First-principles data

DFT-PBEsol predicts that a GeHf2Mn3(10-10) slab (P6_3/mmc, No. 194) (12.8 Å film) has an E_vac − E_F of 4.14 eV. DFT-HSE06 predicts that a CHf2Se(11-20) slab (R3m, No. 160) (6.8 Å film) (remark: doubtful: it includes the strain energy of another functional's geometry) has a specific surface energy of 2.22 J m⁻². DFT-HSE06 gives a (001) film of Rh3Ni4 (about 12 Å thick ({100} on the underlying cubic axes)) a density of electronic states g(E) within roughly 0.2 eV on either side of the Fermi level of 0.520 states/eV per atom, a spin polarization near the Fermi level of -50.23 % and a largest on-site spin moment of 1.123 μB. r²SCAN+D3(BJ) gives ClITa2Te8 (P1, No. 1) a m_e* of 0.67 m0. DFT-HSE06 predicts that an AgAlS2(100) slab (Pna2_1, No. 33) (16.4 Å film) has a mean distance to the closest neighbouring atom of 2.298 angstrom, a slab thickness between the outermost nuclei of 15.07 angstrom and a minimum distance between any two atoms of 2.167 angstrom. rev-vdW-DF2 predicts that neutral Se_Mg in Al2MgSe4 (P-42m, No. 111) (28-atom cell) has a theoretical maximum gap around the Fermi energy of 1.279 eV and a theoretical energy of the lowest unoccupied state relative to the highest occupied state of 1.279 eV. optPBE-vdW gives N_O (next to 2 Zr) in O6Pb2TiZr (Cm, No. 8) (1 in 18) (remark: doubtful: it includes the strain energy of another functional's geometry) a ΔE_sub of 5.26 eV. DFT-HSE06 gives neutral V_Sr in PPdSr (P-6m2, No. 187) (24-atom cell, from the pure elements) (remark: doubtful: it includes the strain energy of another functional's geometry) a formation enthalpy of 4.47 eV.